DFT results

With DFT-r2SCAN, we obtain for Se_Sb in K4Cu2SbBi in Amm2 (1 in 4) a calculated energy separation between the highest filled and lowest empty states of 0.000 eV.

With DFT-HSE06, we obtain for Ir_Cu in Cu3N (tricopper nitride) in Pm-3m (1 in 24) (remark: doubtful: the moment doesn't fit the electron count, so bands are partly filled on this k-mesh) a calculated energy separation between the highest filled and lowest empty states of 0.000 eV, a M_tot per cell of 1 Bohr magnetons and a largest atomic spin magnetic moment of 0.727 Bohr magnetons.

With mBEEF, we obtain for Pb substituting for In (site 1 of 2) in In2Al5As7 in R3m (1 in 6) a calculated energy separation between the highest filled and lowest empty states of 0.000 eV.

Calculations on Sn_In (site 2 of 2) in In3Ga2AlSb6 in P-4m2 (1 in 6) with LDA+SOC yield a calculated energy separation between the highest filled and lowest empty states of 0.000 eV.

With DFT-r2SCAN, we obtain for Cr substituting for Ca in CaF2 in Fm-3m (1 in 8) a calculated energy separation between the highest filled and lowest empty states of 1.564 eV.

Calculations on Cd2AlBiO6 in R3 with r²SCAN0 yield a calculated energy separation between the highest filled and lowest empty states of 3.181 eV.

With MS1, we obtain for tetragonal copper cadmium germanium selenide a calculated energy separation between the highest filled and lowest empty states of 0.051 eV.

With r²SCAN+rVV10, we obtain for F_O (site 1 of 2) in NaMn3O6 in C2/m (1 in 18) a calculated energy separation between the highest filled and lowest empty states of 0.000 eV.

Calculations on Zn_Cu in Cu2HgSnTe4 in I-42m (1 in 8) with DFT (LDA) yield a calculated energy separation between the highest filled and lowest empty states of 0.000 eV.

Calculations on Br_Se (2-fold site) in a sheet of SbGaSe2Te (1 in 8) with DFT-PBEsol yield a calculated energy separation between the highest filled and lowest empty states of 0.000 eV.

With rMS-RPBEl, we obtain for CuInTe2 (copper indium ditelluride) in I-42d a calculated energy separation between the highest filled and lowest empty states of 0.171 eV.

With DFT-HSE06, we obtain for Pb_In in wolframite-type indium orthoniobate (1 in 4) a calculated energy separation between the highest filled and lowest empty states of 0.000 eV.